When the detachment of a ligand from Rh(acac)3* to form Rh(acac)2* and acac* on the (111) facet of rhodium (acac: acetylacetonate) is calculated with harmonic transition-state theory on RPBE//rev-vdW-DF2 (remark: only an estimate, as no saddle converged), the log10 of the backward rate constant in s⁻¹ (300 °C, per site at unit coverages) is 3.7 and the log10 of the reaction probability per collision from the gas (300 °C) is -29.4.
We ran harmonic transition-state theory on rev-vdW-DF2 on the reaction SiCl3N(C(CH3)(NCH(CH3)2))(CH(CH3)2)* → SiCl2N(C(CH3)(NCH(CH3)2))(CH(CH3)2)* + Cl* on Si-terminated CoSi2(111) (remark: this method missed its lab check on barriers) and found that its log10 of the backward rate constant in s⁻¹ (300 °C, per site at unit coverages) is -9.1 and its log10 of the reaction probability per collision from the gas (300 °C) is -12.6.
We ran harmonic transition-state theory on optB88-vdW//rev-vdW-DF2 on the reaction SiOH* → OH* + Si* on Si-terminated tetragonal MoSi2(112) (remark: the same calculation in rev-vdW-DF2 missed its lab check on barriers) and found that its log10 of the backward rate constant in s⁻¹ (300 °C, per site at unit coverages) is 2.1.
When the dissociation step *AlH(CH3) → *AlH + *CH3 on the (110) facet of IrAl terminated by both Al and Ir is calculated with harmonic transition-state theory on optB88-vdW//rev-vdW-DF2 (remark: the same calculation in rev-vdW-DF2 missed its lab check on barriers; the barrier may be far too high, as the path may not begin at the reactant's lowest pose; an earlier saddle may be higher), the log10 of the backward rate constant in s⁻¹ (300 °C, per site at unit coverages) is 6.3.
We ran harmonic transition-state theory on rev-vdW-DF2 on the reaction Ru(Me-amd)(CO)* → Ru(CO)* + Me-amd* on Ru(10-11) (Me-amd: N,N'-dimethylacetamidinate) (remark: this method missed its lab check on barriers) and found that its log10 of the backward rate constant in s⁻¹ (300 °C, per site at unit coverages) is 7.1.
We ran harmonic transition-state theory on optB88-vdW//rev-vdW-DF2 on surface decomposition of NbI2* to NbI* + I* on the Si termination of NbSi2(10-12) (remark: the same calculation in rev-vdW-DF2 missed its lab check on barriers) and found that its log10 of the backward rate constant in s⁻¹ (300 °C, per site at unit coverages) is 10.4.
We ran harmonic transition-state theory on r2SCAN+rVV10//rev-vdW-DF2 on MoF6* + SiH3* → MoF5* + SiH3F* on Mo(321) (remark: the same calculation in rev-vdW-DF2 missed its lab check on barriers; only an estimate, as no saddle converged; a reactant or product has no intact minimum) and found that its log10 of the backward rate constant in s⁻¹ (300 °C, per site at unit coverages) is -6.9.
When the reaction cyclo[CH2CH2CH2CH2CH2CH2]* → cyclo[CH2CH2CH2CH2CH2CH]* + H* on Al-terminated γ-TiAl(110) is calculated with harmonic transition-state theory on RPBE//rev-vdW-DF2 (remark: a lower minimum than the products' lies just after the saddle), the log10 of the backward rate constant in s⁻¹ (300 °C, per site at unit coverages) is 1.9.
When the elementary step cyclo-CH(SiI3)CHCHCHCH* → (Cp)* + SiI3* on the Si termination of PtSi(011) (cell axes b < a < c) is calculated with harmonic transition-state theory on r2SCAN+rVV10//rev-vdW-DF2 (remark: the same calculation in rev-vdW-DF2 missed its lab check on barriers; a pose with a barely broken bond is lower), the log10 of the backward rate constant in s⁻¹ (300 °C, per site at unit coverages) is -1.5.
When the elementary step cyclo[CCCHCHCH]* ⟶ CCHCHCHC* on the Si-terminated (10-12) facet of TaSi2 is calculated with harmonic transition-state theory on rev-vdW-DF2 (remark: this method missed its lab check on barriers), the log10 of the backward rate constant in s⁻¹ (300 °C) is 3.8.
When the reaction N2H4* + O* → NH2NH* + OH* on Mo/N-terminated β-Mo2N(001) is calculated with harmonic transition-state theory on r2SCAN+rVV10//rev-vdW-DF2 (remark: the same calculation in rev-vdW-DF2 missed its lab check on barriers), the log10 of the backward rate constant in s⁻¹ (300 °C, per site at unit coverages) is 9.8.
When the dissociation step *Ti(NH2)(HI)I2 → *Ti(NH2)I2 + *HI on the (100) facet of TiN terminated by both N and Ti is calculated with harmonic transition-state theory on optB88-vdW//rev-vdW-DF2 (remark: the same calculation in rev-vdW-DF2 missed its lab check on barriers; the path may not begin at the reactant's pose), the log10 of the backward rate constant in s⁻¹ (300 °C, per site at unit coverages) is 11.9.
When the reaction CH3CHCH2* + O* → CH2CHCH2* + OH* on Cu(111) is calculated with harmonic transition-state theory on r2SCAN+rVV10//rev-vdW-DF2 (remark: the same calculation in rev-vdW-DF2 missed its lab check on barriers), the log10 of the backward rate constant in s⁻¹ (300 °C, per site at unit coverages) is 6.1.
When the decomposition of adsorbed Co(CO)(NO) to adsorbed Co(NO) and CO over Co/Si-terminated CoSi(100) with 15.4 preadsorbed silicon atoms per square nanometer (1.17 nm² cell) is calculated with harmonic transition-state theory on r2SCAN+rVV10//rev-vdW-DF2 (remark: the same calculation in rev-vdW-DF2 missed its lab check on clean surfaces' barriers; the surface itself rearranges; the slab's lower magnetic state isn't used), the log10 of the backward rate constant in s⁻¹ (300 °C, per site at unit coverages) is 4.1.
When the reaction Al(CH3CH(CH2)CH3)(Cp)* → Al(CH3CH(CH2)CH3)* + (Cp)* on Al-terminated θ-CuAl2(001) is calculated with harmonic transition-state theory on r2SCAN+rVV10//rev-vdW-DF2 (remark: the same calculation in rev-vdW-DF2 missed its lab check on barriers; the path may not begin at the reactant's pose; no saddle was found on the path), the log10 of the backward rate constant in s⁻¹ (300 °C, per site at unit coverages) is 9.7.
When *SiCl2I2 → *SiClI2 + *Cl on t-WSi2(112) (tetragonal phase, Si-terminated) is calculated with harmonic transition-state theory on optB88-vdW//rev-vdW-DF2 (remark: the same calculation in rev-vdW-DF2 missed its lab check on barriers; further bonds break past the saddle), the log10 of the backward rate constant in s⁻¹ (300 °C, per site at unit coverages) is 1.3 and the log10 of the reaction probability per collision from the gas (300 °C) is 0.0.
When the reaction Al(iPr-amd)I* → AlI* + iPr-amd* on Al/Co-terminated CoAl(110) (iPr-amd: N,N'-diisopropylacetamidinate) is calculated with harmonic transition-state theory on RPBE//rev-vdW-DF2 (remark: the program warned about an electronic state; the barrier may be far too high, as the path may not begin at the reactant's lowest pose), the log10 of the backward rate constant in s⁻¹ (300 °C, per site at unit coverages) is 9.5.
When SiH2F* → SiH2* + F* on Ir(211) is calculated with harmonic transition-state theory on optB88-vdW//rev-vdW-DF2 (remark: the same calculation in rev-vdW-DF2 missed its lab check on barriers), the log10 of the backward rate constant in s⁻¹ (300 °C, per site at unit coverages) is 7.8.
We ran harmonic transition-state theory on rev-vdW-DF2 on the dissociation of SiIN(C(CH3)(NCH(CH3)2))(CH(CH3)2)* into SiN(C(CH3)(NCH(CH3)2))(CH(CH3)2)* and I* on Ni/Si-terminated NiSi(111) (remark: this method missed its lab check on barriers; the saddle has no imaginary mode on a rigid slab) and found that its log10 of the backward rate constant in s⁻¹ (300 °C, per site at unit coverages) is 3.1.
When SiH4* → SiH3* + H* on Si-terminated C54-TiSi2(111) with 10.3 Cl/nm² preadsorbed (1.36 nm² cell) is calculated with harmonic transition-state theory on optB88-vdW//rev-vdW-DF2 (remark: the same calculation in rev-vdW-DF2 missed its lab check on clean surfaces' barriers; the surface itself rearranges; the layer rearranges into a lower form than its reference; an adsorbed state may be short-lived; the layer has a lower arrangement that the search missed; counts from the reactant's rearranged layer; the top may be too high, as its layer is in a higher form than the reactant's; may include a further rebuilding of the surface), the log10 of the backward rate constant in s⁻¹ (300 °C, per site at unit coverages) is 5.0.
We ran harmonic transition-state theory on rev-vdW-DF2 on the AlH(CH3)2 + TaCl5 → AlH(CH3)2Cl + TaCl4 reaction with all species adsorbed on Al-terminated Al3Ta(110) (remark: this method missed its lab check on barriers; the program warned about an electronic state) and found that its log10 of the backward rate constant in s⁻¹ (300 °C, per site at unit coverages) is -0.2.
When surface decomposition of SiHI3* to SiHI2* + I* on the Si termination of NiSi2(111) is calculated with harmonic transition-state theory on RPBE//rev-vdW-DF2 (remark: the saddle is mainly another motion than the bond's breaking), the log10 of the backward rate constant in s⁻¹ (300 °C, per site at unit coverages) is -0.7 and the log10 of the reaction probability per collision from the gas (300 °C) is -11.7.
When the reaction AlH(CH3)2F* → Al(CH3)2F* + H* on Al-terminated RuAl(100) precovered with 13.0 F per nm² (1.07 nm² cell) is calculated with harmonic transition-state theory on rev-vdW-DF2 (remark: this method missed its lab check on clean surfaces' barriers; the layer rearranges into a higher form than its reference, and a lower one may exist; an adsorbed state may be short-lived; the surface itself rearranges; no saddle, and the path may rise further), the log10 of the backward rate constant in s⁻¹ (300 °C, per site at unit coverages) is 12.7.